{"compound": "As2MgZn", "space_group": "C2/m, No. 12", "method": "r2SCAN+rVV10", "bulk modulus [GPa]": 65}
{"compound": "BaVO3", "space_group": "Pm-3m", "method": "DFT-r2SCAN", "net moment [μB/atom]": 0.20}
{"compound": "Ag3Hg2Lu", "space_group": "P-62m, No. 189", "method": "DFT-r2SCAN", "volume [Å³/atom]": 20.0}
{"compound": "rutile O2V", "space_group": "P42/mnm, No. 136", "system": "non-spin-polarized", "method": "DFT-r2SCAN", "energy of formation [eV/atom]": -2.55, "expt.": "O2V (tetragonal, P42/mnm): formation enthalpy = -713 kJ/mol"}
{"compound": "BRu2", "space_group": "P63/mmc, No. 194", "method": "DFT-r2SCAN", "volume [Å³/atom]": 11.3}
{"compound": "InRh12Sb10Se13(10-11) slab", "space_group": "P3, No. 143", "method": "RPBE", "adsorption energy of CO by RPBE [eV]": -1.49}
{"compound": "CaNiO3", "space_group": "Pnma, No. 62", "method": "DFT-r2SCAN", "bulk modulus [GPa]": 182}
{"compound": "ScPtP", "space_group": "F-43m", "method": "DFT-HSE06", "calculated least direct gap [eV]": 0.61, "calculated band gap with spin-orbit coupling [eV]": 0.44}